{"formula": "In0.5Ga0.3Ge0.2O1.6 glass", "xc": "r2SCAN+rVV10", "remark": "a learned potential made the glass; this method failed its lab check; its conductivities tend to be low", "AF thermal conductivity at 300 K [W/(m·K)]": 0.755, "300 K thermal diffusivity [mm²/s]": 0.305}